At the r²SCAN level, Sr2AgCuF8 (P-1) shows a ΔE_f of -2.90 eV per atom.
According to r²SCAN, Mo2 Ni1 Pt8 (C2/m, No. 12) has a ΔE_f of -0.22 eV per atom.
According to r²SCAN, Ag1 Pt3 Sn4 Sr2 (P-4m2, No. 115) has a ΔE_f of -0.74 eV per atom.
At the r²SCAN level, Ga12 Ho4 Ni1 (Im-3m, No. 229) shows a ΔE_f of -0.60 eV per atom.
According to r²SCAN+U+rVV10, Ag1 Br8 Fe2 Rb1 (P-3, No. 147) has a ΔE_f of -0.86 eV per atom.
According to r²SCAN, Ni1 P4 V3 (Pm, No. 6) has a ΔE_f of -0.75 eV per atom.
According to r²SCAN, Zr4SiC2 (Cmcm) has a ΔE_f of -0.89 eV per atom.
According to r²SCAN+rVV10, C10H9N3O2 (P2_1, No. 4) has a ΔE_f of -0.18 eV per atom.
At the r²SCAN level, Hf1 Rh2 Ti3 (P4mm, No. 99) shows a ΔE_f of -0.64 eV per atom.
At the r²SCAN level, Pr6Fe13Hg (I4/mcm) shows a ΔE_f of -0.03 eV per atom.
At the r²SCAN+U level, Tl2Cd3PuF12 (R-3m) shows a ΔE_f of -2.67 eV per atom.
At the r²SCAN level, Ag6 In4 Sr1 (P-6, No. 174) shows a ΔE_f of -0.18 eV per atom.
According to r²SCAN+rVV10, Ba4InN (Cmcm) has a ΔE_f of -0.53 eV per atom.
According to r²SCAN, ScPdAs (P21/m) has a ΔE_f of -1.21 eV per atom.
At the r²SCAN+rVV10 level, NaPmIn2I6 (R3) shows a ΔE_f of -1.11 eV per atom.
At the r²SCAN level, La2Ni4GaP3 (P-4m2) shows a ΔE_f of -0.97 eV per atom.
According to r²SCAN+U, Co3 O16 Te2 Ti3 (Cm, No. 8) has a ΔE_f of -1.87 eV per atom.
According to r²SCAN, Ca2Ag3Sn5 (Cmc21) has a ΔE_f of -0.26 eV per atom.
According to r²SCAN+rVV10, C6H8IN3O2 (P-1, No. 2) has a ΔE_f of -0.09 eV per atom.
At the r²SCAN level, Sc2Zr (C2/m) shows a ΔE_f of 0.00 eV per atom.
According to r²SCAN, Ag4 Au4 Ba3 (Immm, No. 71) has a ΔE_f of -0.51 eV per atom.
At the r²SCAN level, Al1 Ir1 Mg1 Zr1 (F-43m, No. 216) shows a ΔE_f of -0.73 eV per atom.
At the r²SCAN level, Y2ScMg3 (P4/mmm) shows a ΔE_f of -0.08 eV per atom.
At the r²SCAN+rVV10 level, Y8GaTe4Se3 (R-3m) shows a ΔE_f of -1.69 eV per atom.
According to r²SCAN+U+rVV10, Br8 Cs1 Mn2 Sn1 (P-3, No. 147) has a ΔE_f of -1.17 eV per atom.
According to r²SCAN, Bi1 P1 Zr2 (P6_3/mmc, No. 194) has a ΔE_f of -1.12 eV per atom.
At the r²SCAN level, Cu1 Ti1 Zn1 (P-62m, No. 189) shows a ΔE_f of -0.19 eV per atom.
At the r²SCAN+rVV10 level, C10H12N2O3S (P-1, No. 2) shows a ΔE_f of -0.13 eV per atom.
At the r²SCAN level, Al2 Mg1 Zn2 (I4/mmm, No. 139) shows a ΔE_f of -0.02 eV per atom.
At the r²SCAN+U level, Ag2 Co1 F6 Mg1 (P2_1/c, No. 14) shows a ΔE_f of -2.34 eV per atom.
According to r²SCAN+rVV10, Cl8 Np1 Rb1 Tl2 (P2/m, No. 10) has a ΔE_f of -1.71 eV per atom.
At the r²SCAN+rVV10 level, C9H15N3O6S (P-1, No. 2) shows a ΔE_f of -0.53 eV per atom.